Relaxed structures from a DFT study of these cases:
- a layer of atomic F on the stepped Rh(211) surface; 5.6 F atoms/nm²
- subsurface interstitial F under the stepped Rh(211) surface
- inward diffusion of F at the stepped Rh(211) surface
- outward diffusion of F at the stepped Rh(211) surface
- the transition state for diffusion of F into the stepped Rh(211) surface

They can include metastable forms, forms that only their symmetry keeps from distorting, and reference structures, such as a clean host or a free molecule. Many lattices were held, and may come from another functional. Learned potentials proposed many of the starting structures, and made any amorphous part.

A slab (4 F and 56 Rh atoms), relaxed in rev-vdW-DF2 with the first 16 atoms held:
60
Lattice="8.5123 0 0 -1.7025 8.3403 0 0 0 23.6" pbc="T T F"
Rh 4.256 1.738 5.5
Rh 5.959 3.823 5.5
Rh -0.851 5.908 5.5
Rh 0.851 7.993 5.5
Rh 6.81 1.39 6.277
Rh 0 3.475 6.277
Rh 1.702 5.56 6.277
Rh 3.405 7.645 6.277
Rh 0.851 1.042 7.054
Rh 2.554 3.128 7.054
Rh 4.256 5.213 7.054
Rh 5.959 7.298 7.054
Rh 3.405 0.695 7.831
Rh 5.107 2.78 7.831
Rh 6.81 4.865 7.831
Rh 0 6.95 7.831
Rh 5.976 0.333 8.584
Rh 7.68 2.417 8.574
Rh 0.869 4.503 8.584
Rh 2.573 6.587 8.574
Rh 1.717 2.074 9.377
Rh 3.419 4.158 9.377
Rh 5.122 6.244 9.377
Rh -1.689 8.328 9.377
Rh 4.269 1.727 10.148
Rh 5.969 3.814 10.144
Rh -0.839 5.898 10.148
Rh 0.861 7.985 10.144
Rh 6.813 1.39 10.896
Rh 0 3.472 10.896
Rh 1.706 5.56 10.896
Rh 3.405 7.642 10.896
Rh 0.845 1.048 11.682
Rh 2.547 3.133 11.686
Rh 4.25 5.218 11.682
Rh 5.952 7.303 11.686
Rh 3.405 0.695 12.453
Rh 5.107 2.78 12.453
Rh 6.81 4.865 12.453
Rh 0 6.95 12.453
Rh 7.689 2.41 13.237
Rh 2.581 6.58 13.237
Rh 5.98 0.33 13.294
Rh 0.873 4.5 13.294
Rh 1.728 2.063 14.021
Rh 3.431 4.149 14.021
Rh 5.133 6.234 14.021
Rh -1.676 8.319 14.021
Rh 4.239 1.752 14.724
Rh 5.972 3.811 14.709
Rh -0.869 5.922 14.724
Rh 0.865 7.982 14.709
Rh 6.826 1.416 15.525
Rh -0.022 3.454 15.525
Rh 1.718 5.586 15.525
Rh 3.383 7.624 15.525
F 1.521 3.971 16.811
F 4.927 8.14 16.81
F 7.485 2.576 17.124
F 2.378 6.746 17.125

A slab (4 F and 56 Rh atoms), relaxed in rev-vdW-DF2 with the first 16 atoms held:
60
Lattice="8.5123 0 0 -1.7025 8.3403 0 0 0 23.6" pbc="T T F"
Rh 4.256 1.738 5.5
Rh 5.959 3.823 5.5
Rh -0.851 5.908 5.5
Rh 0.851 7.993 5.5
Rh 6.81 1.39 6.277
Rh 0 3.475 6.277
Rh 1.702 5.56 6.277
Rh 3.405 7.645 6.277
Rh 0.851 1.042 7.054
Rh 2.554 3.128 7.054
Rh 4.256 5.213 7.054
Rh 5.959 7.298 7.054
Rh 3.405 0.695 7.831
Rh 5.107 2.78 7.831
Rh 6.81 4.865 7.831
Rh 0 6.95 7.831
Rh 5.981 0.337 8.575
Rh 7.681 2.419 8.589
Rh 0.865 4.497 8.576
Rh 2.57 6.59 8.568
Rh 1.715 2.077 9.38
Rh 3.419 4.16 9.377
Rh 5.12 6.24 9.376
Rh -1.691 8.331 9.378
Rh 4.273 1.739 10.139
Rh 5.965 3.805 10.142
Rh -0.847 5.894 10.148
Rh 0.863 7.99 10.148
Rh 6.812 1.379 10.905
Rh 0.005 3.478 10.914
Rh 1.705 5.557 10.871
Rh 3.406 7.65 10.874
Rh 0.845 1.049 11.689
Rh 2.561 3.13 11.689
Rh 4.255 5.215 11.683
Rh 5.95 7.295 11.683
Rh 0 6.943 12.437
Rh 3.394 0.678 12.486
Rh 5.11 2.785 12.458
Rh 6.821 4.881 12.495
Rh 5.988 0.342 13.236
Rh 0.863 4.487 13.244
Rh 2.575 6.587 13.234
Rh 7.683 2.411 13.298
Rh 1.73 2.071 14.028
Rh 3.426 4.163 14.049
Rh 5.12 6.231 14.042
Rh -1.694 8.325 14.005
Rh 4.257 1.755 14.725
Rh 5.955 3.817 14.738
Rh -0.881 5.908 14.745
Rh 0.852 8.008 14.728
Rh 6.78 1.334 15.533
Rh 0.066 3.47 15.537
Rh 1.834 5.562 15.475
Rh 3.385 7.596 15.464
F 0 6.983 16.427
F 7.878 2.236 17.039
F 1.324 4.294 17.001
F 6.011 0.094 17.077

A slab (4 F and 56 Rh atoms), relaxed in rev-vdW-DF2 with the first 16 atoms held:
60
Lattice="8.5123 0 0 -1.7025 8.3403 0 0 0 23.6" pbc="T T F"
Rh 4.256 1.738 5.5
Rh 5.959 3.823 5.5
Rh -0.851 5.908 5.5
Rh 0.851 7.993 5.5
Rh 6.81 1.39 6.277
Rh 0 3.475 6.277
Rh 1.702 5.56 6.277
Rh 3.405 7.645 6.277
Rh 0.851 1.042 7.054
Rh 2.554 3.128 7.054
Rh 4.256 5.213 7.054
Rh 5.959 7.298 7.054
Rh 3.405 0.695 7.831
Rh 5.107 2.78 7.831
Rh 6.81 4.865 7.831
Rh 0 6.95 7.831
Rh 5.985 0.34 8.575
Rh 7.68 2.418 8.594
Rh 0.865 4.495 8.575
Rh 2.57 6.59 8.57
Rh 1.713 2.075 9.381
Rh 3.422 4.158 9.374
Rh 5.123 6.242 9.374
Rh -1.69 8.333 9.382
Rh 4.263 1.725 10.135
Rh -0.838 5.902 10.138
Rh 5.971 3.812 10.151
Rh 0.861 7.985 10.15
Rh 6.807 1.383 10.915
Rh 0.008 3.479 10.914
Rh 1.704 5.557 10.872
Rh 3.41 7.646 10.872
Rh 0.848 1.048 11.695
Rh 2.561 3.135 11.684
Rh 4.25 5.221 11.683
Rh 5.955 7.292 11.685
Rh 3.414 0.706 12.447
Rh -0.007 6.941 12.448
Rh 5.122 2.796 12.483
Rh 6.8 4.852 12.48
Rh 5.991 0.333 13.231
Rh 0.873 4.491 13.23
Rh 2.575 6.588 13.242
Rh 7.678 2.42 13.32
Rh 1.729 2.065 14.024
Rh 3.422 4.15 14.031
Rh 5.132 6.247 14.029
Rh -1.674 8.321 14.024
Rh 4.256 1.727 14.719
Rh -0.838 5.915 14.72
Rh 0.86 7.99 14.713
Rh 5.947 3.833 14.78
Rh 6.792 1.291 15.533
Rh 0.097 3.512 15.532
Rh 1.734 5.62 15.47
Rh 3.355 7.605 15.471
F 5.674 4.173 16.671
F -0.33 2.007 16.883
F 5.945 0.14 17.092
F 1.067 4.567 17.089

A slab (4 F and 56 Rh atoms), relaxed in rev-vdW-DF2 with the first 16 atoms held:
60
Lattice="8.5123 0 0 -1.7025 8.3403 0 0 0 23.6" pbc="T T F"
Rh 4.256 1.738 5.5
Rh 5.959 3.823 5.5
Rh -0.851 5.908 5.5
Rh 0.851 7.993 5.5
Rh 6.81 1.39 6.277
Rh 0 3.475 6.277
Rh 1.702 5.56 6.277
Rh 3.405 7.645 6.277
Rh 0.851 1.042 7.054
Rh 2.554 3.128 7.054
Rh 4.256 5.213 7.054
Rh 5.959 7.298 7.054
Rh 3.405 0.695 7.831
Rh 5.107 2.78 7.831
Rh 6.81 4.865 7.831
Rh 0 6.95 7.831
Rh 5.978 0.34 8.573
Rh 7.679 2.418 8.583
Rh 0.865 4.497 8.568
Rh 2.568 6.592 8.571
Rh 1.707 2.081 9.383
Rh 3.416 4.157 9.372
Rh 5.118 6.243 9.371
Rh -1.689 8.336 9.372
Rh 4.262 1.732 10.148
Rh 5.972 3.813 10.143
Rh -0.843 5.895 10.137
Rh 0.86 7.987 10.147
Rh 6.808 1.389 10.905
Rh 0.009 3.476 10.918
Rh 1.697 5.556 10.873
Rh 3.409 7.647 10.882
Rh 4.224 5.188 11.646
Rh 5.98 7.328 11.635
Rh 0.85 1.046 11.695
Rh 2.561 3.135 11.695
Rh 3.405 0.695 12.454
Rh 5.112 2.799 12.475
Rh 6.852 4.821 12.453
Rh -0.027 6.936 12.466
Rh 5.966 0.389 13.224
Rh 0.87 4.478 13.243
Rh 2.508 6.591 13.235
Rh 7.702 2.405 13.321
F 5.117 6.294 13.509
Rh 1.74 2.061 14.041
Rh 3.434 4.157 14.103
Rh -1.658 8.326 14.063
Rh 4.245 1.729 14.748
Rh 0.85 7.996 14.741
Rh 5.979 3.707 14.805
Rh -0.79 5.908 14.793
Rh 6.791 1.281 15.533
Rh 0.082 3.501 15.549
Rh 1.748 5.61 15.479
Rh 5.253 5.988 15.506
Rh 3.327 7.623 15.458
F 8.071 2.077 16.966
F 6.013 0.081 17.112
F 1.122 4.508 17.099

A slab (4 F and 56 Rh atoms), relaxed in rev-vdW-DF2 with the first 16 atoms held:
60
Lattice="8.5123 0 0 -1.7025 8.3403 0 0 0 23.6" pbc="T T F"
Rh 4.256 1.738 5.5
Rh 5.959 3.823 5.5
Rh -0.851 5.908 5.5
Rh 0.851 7.993 5.5
Rh 6.81 1.39 6.277
Rh 0 3.475 6.277
Rh 1.702 5.56 6.277
Rh 3.405 7.645 6.277
Rh 0.851 1.042 7.054
Rh 2.554 3.128 7.054
Rh 4.256 5.213 7.054
Rh 5.959 7.298 7.054
Rh 3.405 0.695 7.831
Rh 5.107 2.78 7.831
Rh 6.81 4.865 7.831
Rh 0 6.95 7.831
Rh 5.976 0.344 8.579
Rh 7.672 2.424 8.602
Rh 0.858 4.501 8.579
Rh 2.57 6.59 8.574
Rh 1.722 2.092 9.337
Rh 6.807 8.319 9.337
Rh 3.412 4.169 9.377
Rh 5.11 6.248 9.377
Rh 0.885 7.965 10.126
Rh 4.257 1.741 10.157
Rh 5.961 3.821 10.153
Rh -0.854 5.906 10.157
Rh 6.808 1.392 10.938
Rh -0.002 3.477 10.938
Rh 1.689 5.554 10.897
Rh 3.409 7.659 10.897
Rh 0.907 0.997 11.5
Rh 2.536 3.12 11.696
Rh 4.228 5.236 11.69
Rh 5.963 7.317 11.695
Rh 3.395 0.705 12.491
Rh 5.061 2.804 12.461
Rh 6.778 4.906 12.461
Rh -0.012 6.958 12.491
Rh 6.023 0.329 13.275
Rh 0.882 4.459 13.275
Rh 2.552 6.604 13.273
Rh 7.453 2.603 13.354
F 0.5 1.33 13.523
Rh 3.456 4.22 14.044
Rh 5.069 6.195 14.043
Rh 2.055 2.249 14.472
Rh 6.72 7.962 14.471
Rh 4.404 1.744 14.801
Rh 5.889 3.88 14.837
Rh -0.827 5.762 14.801
Rh 0.863 7.983 14.783
Rh 1.744 5.612 15.508
Rh 3.363 7.594 15.508
Rh 6.825 1.317 15.608
Rh 0.075 3.475 15.607
F 6.022 0.039 17.129
F 7.941 2.204 17.104
F 1.166 4.518 17.129

A slab (4 F and 56 Rh atoms), relaxed in rev-vdW-DF2 with the first 16 atoms held:
60
Lattice="8.5123 0 0 -1.7025 8.3403 0 0 0 23.6" pbc="T T F"
Rh 4.256 1.738 5.5
Rh 5.959 3.823 5.5
Rh -0.851 5.908 5.5
Rh 0.851 7.993 5.5
Rh 6.81 1.39 6.277
Rh 0 3.475 6.277
Rh 1.702 5.56 6.277
Rh 3.405 7.645 6.277
Rh 0.851 1.042 7.054
Rh 2.554 3.128 7.054
Rh 4.256 5.213 7.054
Rh 5.959 7.298 7.054
Rh 3.405 0.695 7.831
Rh 5.107 2.78 7.831
Rh 6.81 4.865 7.831
Rh 0 6.95 7.831
Rh 5.979 0.34 8.574
Rh 7.676 2.418 8.585
Rh 0.864 4.498 8.577
Rh 2.57 6.588 8.573
Rh 0.007 0.004 9.375
Rh 1.717 2.078 9.373
Rh 3.423 4.157 9.385
Rh 5.118 6.248 9.368
Rh 4.261 1.731 10.146
Rh 5.966 3.813 10.144
Rh -0.846 5.905 10.146
Rh 0.856 7.982 10.139
Rh 6.804 1.376 10.917
Rh 0.008 3.472 10.902
Rh 1.707 5.55 10.877
Rh 3.402 7.644 10.875
Rh 0.859 1.041 11.681
Rh 2.565 3.14 11.721
Rh 4.242 5.208 11.716
Rh 5.942 7.294 11.677
Rh 6.805 4.862 12.442
Rh 3.415 0.717 12.479
Rh 5.085 2.807 12.466
Rh -0.001 6.949 12.454
Rh 5.959 0.371 13.247
Rh 0.884 4.479 13.222
Rh 2.58 6.59 13.223
Rh 7.683 2.405 13.285
Rh 1.704 2.044 14.006
Rh 5.111 6.216 14.02
Rh -1.691 8.303 14.024
Rh 5.963 3.831 14.703
Rh -0.847 5.91 14.723
Rh 0.856 7.97 14.723
Rh 4.215 1.777 14.757
Rh 1.745 5.557 15.377
Rh 6.772 1.343 15.519
Rh 0.032 3.536 15.511
Rh 3.409 7.539 15.477
Rh 4.084 5.004 15.951
F 3.82 2.979 16.448
F 7.958 2.203 16.98
F 5.993 0.145 17.072
F 1.061 4.521 17.056

A slab (4 F and 56 Rh atoms), relaxed in rev-vdW-DF2 with the first 16 atoms held:
60
Lattice="8.5123 0 0 -1.7025 8.3403 0 0 0 23.6" pbc="T T F"
Rh 4.256 1.738 5.5
Rh 5.959 3.823 5.5
Rh -0.851 5.908 5.5
Rh 0.851 7.993 5.5
Rh 6.81 1.39 6.277
Rh 0 3.475 6.277
Rh 1.702 5.56 6.277
Rh 3.405 7.645 6.277
Rh 0.851 1.042 7.054
Rh 2.554 3.128 7.054
Rh 4.256 5.213 7.054
Rh 5.959 7.298 7.054
Rh 3.405 0.695 7.831
Rh 5.107 2.78 7.831
Rh 6.81 4.865 7.831
Rh 0 6.95 7.831
Rh 5.957 0.309 8.523
Rh 7.703 2.446 8.53
Rh 0.865 4.511 8.594
Rh 2.558 6.589 8.588
Rh -1.645 8.295 9.346
Rh 1.704 2.084 9.402
Rh 3.41 4.168 9.387
Rh 5.109 6.25 9.396
Rh 4.257 1.752 10.166
Rh 5.949 3.823 10.168
Rh -0.853 5.893 10.17
Rh 0.864 7.996 10.169
Rh 6.886 1.332 10.617
Rh 1.686 5.573 10.911
Rh 3.406 7.671 10.907
Rh -0.018 3.478 10.952
Rh 0.841 1.057 11.742
Rh 2.485 3.159 11.708
Rh 4.205 5.282 11.715
Rh 5.944 7.303 11.721
Rh 3.424 0.698 12.496
F 6.456 1.696 12.517
Rh 4.868 2.982 12.519
Rh 6.802 4.849 12.51
Rh -0.021 6.958 12.49
Rh 0.88 4.539 13.303
Rh 2.512 6.55 13.334
Rh 5.917 0.05 13.54
Rh 7.932 2.5 13.675
Rh 1.828 2.047 14.13
Rh -1.668 8.295 14.095
Rh 3.367 4.194 14.15
Rh 5.163 6.138 14.15
Rh 4.329 1.725 14.785
Rh 5.987 3.764 14.807
Rh -0.853 5.879 14.787
Rh 0.871 7.999 14.781
Rh 6.818 1.259 15.649
Rh 1.687 5.656 15.606
Rh 0.252 3.605 15.724
Rh 3.322 7.499 15.681
F -0.372 2.097 17.003
F 6.008 0.024 17.229
F 1.072 4.762 17.334

A slab (4 F and 56 Rh atoms), relaxed in rev-vdW-DF2 with the first 16 atoms held:
60
Lattice="8.5123 0 0 -1.7025 8.3403 0 0 0 23.6" pbc="T T F"
Rh 4.256 1.738 5.5
Rh 5.959 3.823 5.5
Rh -0.851 5.908 5.5
Rh 0.851 7.993 5.5
Rh 6.81 1.39 6.277
Rh 0 3.475 6.277
Rh 1.702 5.56 6.277
Rh 3.405 7.645 6.277
Rh 0.851 1.042 7.054
Rh 2.554 3.128 7.054
Rh 4.256 5.213 7.054
Rh 5.959 7.298 7.054
Rh 3.405 0.695 7.831
Rh 5.107 2.78 7.831
Rh 6.81 4.865 7.831
Rh 0 6.95 7.831
Rh 5.951 0.308 8.551
Rh 7.671 2.425 8.594
Rh 0.888 4.533 8.551
Rh 2.588 6.574 8.573
Rh 0.014 0.003 9.391
Rh 1.702 2.071 9.391
Rh 3.425 4.151 9.392
Rh 5.13 6.24 9.392
Rh 4.216 1.737 10.149
Rh -0.859 5.947 10.149
Rh 0.897 7.956 10.128
Rh 5.978 3.807 10.177
Rh 6.624 1.273 10.788
Rh 0.078 3.681 10.788
Rh 1.746 5.579 10.902
Rh 3.395 7.599 10.902
Rh 1.08 0.856 11.707
Rh 2.545 3.126 11.731
Rh 4.271 5.201 11.723
Rh 5.959 7.307 11.731
F 8.032 2.129 11.992
Rh 3.484 0.681 12.512
Rh 5.133 2.781 12.53
Rh 6.814 4.84 12.53
Rh 0.03 6.875 12.512
Rh 6 0.34 13.332
Rh 0.868 4.479 13.333
Rh 2.595 6.57 13.297
Rh 7.638 2.452 13.922
Rh 1.737 2.05 14.105
Rh 3.424 4.141 14.089
Rh 5.14 6.242 14.089
Rh -1.661 8.313 14.105
Rh 4.278 1.733 14.801
Rh -0.842 5.887 14.801
Rh 0.877 7.972 14.765
Rh 5.865 3.899 14.916
Rh 1.756 5.628 15.546
Rh 3.35 7.58 15.546
Rh 6.683 1.211 15.816
Rh 0.152 3.635 15.816
F 7.984 2.169 17.12
F 1.26 4.691 17.295
F 4.169 8.253 17.294

A slab (4 F and 56 Rh atoms), relaxed in rev-vdW-DF2 with the first 16 atoms held:
60
Lattice="8.5123 0 0 -1.7025 8.3403 0 0 0 23.6" pbc="T T F"
Rh 4.256 1.738 5.5
Rh 5.959 3.823 5.5
Rh -0.851 5.908 5.5
Rh 0.851 7.993 5.5
Rh 6.81 1.39 6.277
Rh 0 3.475 6.277
Rh 1.702 5.56 6.277
Rh 3.405 7.645 6.277
Rh 0.851 1.042 7.054
Rh 2.554 3.128 7.054
Rh 4.256 5.213 7.054
Rh 5.959 7.298 7.054
Rh 3.405 0.695 7.831
Rh 5.107 2.78 7.831
Rh 6.81 4.865 7.831
Rh 0 6.95 7.831
Rh 6.007 0.375 8.54
Rh 0.834 4.465 8.54
Rh 7.703 2.399 8.597
Rh 2.558 6.599 8.59
Rh 1.73 2.071 9.397
Rh 3.421 4.177 9.396
Rh 5.104 6.238 9.396
Rh -1.683 8.316 9.397
Rh 4.253 1.792 10.146
Rh 6.02 3.773 10.122
Rh -0.905 5.9 10.146
Rh 0.872 7.976 10.175
Rh 1.485 5.435 10.765
Rh 3.484 7.884 10.765
Rh 6.868 1.402 10.942
Rh -0.001 3.415 10.942
Rh 0.879 1.02 11.733
Rh 2.571 3.137 11.735
Rh 4.523 4.995 11.736
Rh 5.953 7.279 11.735
F 2.983 6.253 11.822
Rh 3.429 0.665 12.523
Rh 5.163 2.7 12.53
Rh 6.899 4.827 12.53
Rh 0.034 6.933 12.523
Rh 5.995 0.299 13.321
Rh 0.906 4.491 13.321
Rh 7.713 2.39 13.378
Rh 2.495 6.651 13.732
Rh 1.746 2.068 14.074
Rh 3.451 4.151 14.126
Rh 5.135 6.214 14.126
Rh -1.677 8.3 14.073
Rh 4.291 1.729 14.798
Rh 5.976 3.808 14.801
Rh -0.836 5.875 14.798
Rh 0.787 8.045 14.915
Rh 6.813 1.331 15.612
Rh 0.058 3.483 15.612
Rh 1.628 5.626 15.761
Rh 3.324 7.706 15.762
F -0.128 1.842 16.871
F 5.994 0.334 17.286
F 0.87 4.487 17.286

A slab (4 F and 56 Rh atoms), relaxed in rev-vdW-DF2 with the first 16 atoms held:
60
Lattice="8.5123 0 0 -1.7025 8.3403 0 0 0 23.6" pbc="T T F"
Rh 4.256 1.738 5.5
Rh 5.959 3.823 5.5
Rh -0.851 5.908 5.5
Rh 0.851 7.993 5.5
Rh 6.81 1.39 6.277
Rh 0 3.475 6.277
Rh 1.702 5.56 6.277
Rh 3.405 7.645 6.277
Rh 0.851 1.042 7.054
Rh 2.554 3.128 7.054
Rh 4.256 5.213 7.054
Rh 5.959 7.298 7.054
Rh 3.405 0.695 7.831
Rh 5.107 2.78 7.831
Rh 6.81 4.865 7.831
Rh 0 6.95 7.831
Rh 6.004 0.367 8.522
Rh 2.548 6.56 8.518
Rh 7.677 2.43 8.606
Rh 0.852 4.498 8.591
Rh 5.166 6.209 9.341
Rh 0.002 0.002 9.4
Rh 1.703 2.085 9.392
Rh 3.407 4.166 9.391
Rh 4.241 1.742 10.169
Rh 5.962 3.808 10.169
Rh -0.841 5.912 10.168
Rh 0.847 8.012 10.17
Rh 3.478 7.586 10.597
Rh -0.013 3.498 10.947
Rh 1.697 5.586 10.906
Rh 6.789 1.388 10.951
Rh 0.772 1.078 11.714
Rh 2.511 3.205 11.712
Rh 4.245 5.218 11.714
Rh 5.945 7.307 11.733
Rh 3.14 0.915 12.539
Rh 5.106 2.773 12.51
Rh 6.789 4.876 12.498
Rh 0.006 6.951 12.495
F 3.028 8.012 12.469
Rh 0.812 4.463 13.337
Rh 7.709 2.476 13.367
Rh 2.523 6.308 13.455
Rh 6.244 0.441 13.579
Rh 3.459 4.071 14.147
Rh 5.139 6.224 14.095
Rh -1.581 8.308 14.135
Rh 1.672 2.115 14.178
Rh 4.299 1.677 14.8
Rh 5.95 3.818 14.795
Rh -0.853 5.922 14.789
Rh 0.935 7.954 14.781
Rh 1.708 5.498 15.618
Rh 3.372 7.493 15.59
Rh 6.972 1.455 15.7
Rh -0.019 3.541 15.718
F 4.614 8.294 17.018
F 7.639 2.547 17.33
F 1.02 4.546 17.275

A slab (4 F and 56 Rh atoms), relaxed in rev-vdW-DF2 with the first 16 atoms held:
60
Lattice="8.5123 0 0 -1.7025 8.3403 0 0 0 23.6" pbc="T T F"
Rh 4.256 1.738 5.5
Rh 5.959 3.823 5.5
Rh -0.851 5.908 5.5
Rh 0.851 7.993 5.5
Rh 6.81 1.39 6.277
Rh 0 3.475 6.277
Rh 1.702 5.56 6.277
Rh 3.405 7.645 6.277
Rh 0.851 1.042 7.054
Rh 2.554 3.128 7.054
Rh 4.256 5.213 7.054
Rh 5.959 7.298 7.054
Rh 3.405 0.695 7.831
Rh 5.107 2.78 7.831
Rh 6.81 4.865 7.831
Rh 0 6.95 7.831
Rh 5.981 0.339 8.576
Rh 7.679 2.418 8.592
Rh 0.864 4.494 8.573
Rh 2.571 6.59 8.568
Rh 1.713 2.073 9.381
Rh 3.42 4.159 9.373
Rh 5.123 6.244 9.376
Rh -1.691 8.332 9.381
Rh 4.263 1.728 10.148
Rh -0.837 5.906 10.137
Rh 0.854 7.978 10.139
Rh 5.975 3.816 10.151
Rh 6.811 1.378 10.912
Rh 0.007 3.481 10.912
Rh 1.704 5.556 10.869
Rh 3.402 7.645 10.872
Rh 0.854 1.041 11.695
Rh 2.552 3.136 11.682
Rh 4.247 5.223 11.678
Rh 5.959 7.289 11.686
Rh 5.111 2.784 12.449
Rh -0.001 6.945 12.449
Rh 3.428 0.719 12.486
Rh 6.791 4.841 12.495
Rh 5.99 0.336 13.236
Rh 0.867 4.49 13.231
Rh 2.573 6.589 13.237
Rh 7.688 2.413 13.311
Rh 1.727 2.064 14.028
Rh 3.416 4.168 14.012
Rh 5.129 6.242 14.039
Rh -1.679 8.316 14.03
Rh 4.239 1.751 14.745
Rh -0.853 5.909 14.724
Rh 0.86 7.983 14.717
Rh 5.949 3.85 14.759
Rh 6.872 1.241 15.526
Rh 0.085 3.519 15.536
Rh 1.723 5.621 15.464
Rh 3.363 7.581 15.475
F 5.012 2.869 16.419
F -0.354 2.062 16.926
F 1.052 4.576 17.092
F 4.408 8.319 17.055

A slab (4 F and 56 Rh atoms), relaxed in rev-vdW-DF2 with the first 16 atoms held:
60
Lattice="8.5123 0 0 -1.7025 8.3403 0 0 0 23.6" pbc="T T F"
Rh 4.256 1.738 5.5
Rh 5.959 3.823 5.5
Rh -0.851 5.908 5.5
Rh 0.851 7.993 5.5
Rh 6.81 1.39 6.277
Rh 0 3.475 6.277
Rh 1.702 5.56 6.277
Rh 3.405 7.645 6.277
Rh 0.851 1.042 7.054
Rh 2.554 3.128 7.054
Rh 4.256 5.213 7.054
Rh 5.959 7.298 7.054
Rh 3.405 0.695 7.831
Rh 5.107 2.78 7.831
Rh 6.81 4.865 7.831
Rh 0 6.95 7.831
Rh 5.974 0.34 8.576
Rh 7.677 2.419 8.593
Rh 0.861 4.503 8.576
Rh 2.563 6.595 8.588
Rh 3.404 4.148 9.335
Rh 5.129 6.26 9.334
Rh 1.704 2.079 9.384
Rh -1.696 8.339 9.383
Rh 5.993 3.794 10.129
Rh 4.256 1.738 10.155
Rh -0.852 5.906 10.155
Rh 0.851 7.992 10.152
Rh 6.796 1.381 10.926
Rh 0.005 3.489 10.927
Rh 1.701 5.562 10.905
Rh 3.402 7.645 10.905
Rh 4.307 5.171 11.497
Rh 0.823 1.063 11.698
Rh 2.567 3.155 11.697
Rh 5.934 7.277 11.697
Rh 3.379 0.743 12.46
Rh 5.105 2.794 12.501
Rh 6.792 4.866 12.504
Rh -0.054 6.964 12.46
Rh 6.001 0.306 13.251
Rh 7.659 2.431 13.344
Rh 0.898 4.482 13.25
Rh 2.349 6.768 13.292
F 3.928 5.491 13.52
Rh 0.047 0.039 14.021
Rh 1.668 2.027 14.021
Rh 3.303 3.803 14.499
Rh 5.446 6.428 14.521
Rh 4.311 1.609 14.805
Rh 5.968 3.812 14.824
Rh -0.714 5.877 14.804
Rh 0.791 8.04 14.82
Rh 1.766 5.616 15.54
Rh 3.359 7.573 15.543
Rh 6.77 1.306 15.571
Rh 0.073 3.528 15.57
F -0.214 1.911 16.84
F 5.967 0.14 17.154
F 1.064 4.542 17.152

A slab (4 F and 56 Rh atoms), relaxed in rev-vdW-DF2 with the first 16 atoms held:
60
Lattice="8.5123 0 0 -1.7025 8.3403 0 0 0 23.6" pbc="T T F"
Rh 4.256 1.738 5.5
Rh 5.959 3.823 5.5
Rh -0.851 5.908 5.5
Rh 0.851 7.993 5.5
Rh 6.81 1.39 6.277
Rh 0 3.475 6.277
Rh 1.702 5.56 6.277
Rh 3.405 7.645 6.277
Rh 0.851 1.042 7.054
Rh 2.554 3.128 7.054
Rh 4.256 5.213 7.054
Rh 5.959 7.298 7.054
Rh 3.405 0.695 7.831
Rh 5.107 2.78 7.831
Rh 6.81 4.865 7.831
Rh 0 6.95 7.831
Rh 5.98 0.34 8.57
Rh 7.678 2.42 8.588
Rh 0.861 4.498 8.573
Rh 2.566 6.59 8.573
Rh 1.708 2.073 9.371
Rh 3.413 4.155 9.37
Rh 5.121 6.248 9.365
Rh -1.695 8.339 9.382
Rh 4.264 1.733 10.141
Rh 5.97 3.808 10.146
Rh -0.848 5.899 10.146
Rh 0.853 7.985 10.148
Rh 6.817 1.384 10.915
Rh 0.007 3.482 10.914
Rh 1.7 5.554 10.883
Rh 3.409 7.651 10.873
Rh 4.267 5.224 11.618
Rh 0.855 1.068 11.708
Rh 2.558 3.125 11.681
Rh 5.961 7.295 11.677
Rh -0.014 6.944 12.45
Rh 3.404 0.703 12.452
Rh 5.127 2.755 12.46
Rh 6.779 4.843 12.483
Rh 6.01 0.332 13.221
Rh 0.835 4.492 13.229
Rh 2.512 6.645 13.241
Rh 7.686 2.418 13.336
F 3.662 4.653 13.783
Rh -1.675 8.323 14.03
Rh 1.784 2.14 14.054
Rh 5.207 6.314 14.093
Rh -0.859 5.916 14.746
Rh 0.822 8.008 14.733
Rh 4.278 1.638 14.751
Rh 5.996 3.798 14.831
Rh 6.783 1.296 15.543
Rh 0.075 3.537 15.536
Rh 1.648 5.665 15.493
Rh 3.352 7.587 15.472
Rh 3.349 3.781 15.583
F -0.371 2.049 16.92
F 5.996 0.087 17.1
F 1.015 4.599 17.164

A slab (4 F and 56 Rh atoms), relaxed in rev-vdW-DF2 with the first 16 atoms held:
60
Lattice="8.5123 0 0 -1.7025 8.3403 0 0 0 23.6" pbc="T T F"
Rh 4.256 1.738 5.5
Rh 5.959 3.823 5.5
Rh -0.851 5.908 5.5
Rh 0.851 7.993 5.5
Rh 6.81 1.39 6.277
Rh 0 3.475 6.277
Rh 1.702 5.56 6.277
Rh 3.405 7.645 6.277
Rh 0.851 1.042 7.054
Rh 2.554 3.128 7.054
Rh 4.256 5.213 7.054
Rh 5.959 7.298 7.054
Rh 3.405 0.695 7.831
Rh 5.107 2.78 7.831
Rh 6.81 4.865 7.831
Rh 0 6.95 7.831
Rh 5.972 0.331 8.569
Rh 7.674 2.415 8.583
Rh 0.863 4.497 8.587
Rh 2.56 6.582 8.575
Rh 1.721 2.076 9.359
Rh 3.419 4.159 9.38
Rh 5.118 6.235 9.376
Rh -1.691 8.332 9.373
Rh 4.263 1.735 10.148
Rh -0.846 5.898 10.148
Rh 0.857 7.983 10.141
Rh 5.972 3.816 10.174
Rh 3.395 7.633 10.848
Rh 6.792 1.358 10.875
Rh 0.032 3.489 10.862
Rh 1.71 5.55 10.893
Rh 0.869 1.029 11.668
Rh 2.544 3.126 11.7
Rh 4.244 5.234 11.706
Rh 5.962 7.312 11.684
Rh 0.02 6.928 12.444
Rh 3.39 0.689 12.454
Rh 5.081 2.789 12.471
Rh 6.744 4.932 12.51
F 7.795 2.78 12.945
Rh 5.903 0.283 13.149
Rh 0.895 4.508 13.286
Rh 2.553 6.576 13.28
Rh -1.57 8.309 13.97
Rh 1.784 2.086 14.068
Rh 3.433 4.191 14.063
Rh 5.141 6.373 14.16
Rh 4.339 1.747 14.736
Rh 7.054 1.849 14.719
Rh 0.886 8.008 14.744
Rh 5.849 3.996 14.808
Rh -0.835 5.884 14.786
Rh 1.711 5.609 15.515
Rh 3.329 7.605 15.571
Rh 0.237 3.349 15.722
Rh 5.717 8.264 16.132
F 0.011 1.595 16.98
F 1.31 4.471 17.167
F 4.036 7.935 17.463
